DFT results

Ti3Te2 (space group I4/mmm) was studied in r2SCAN+D4, where its volume equals 22.3 Å³ per atom.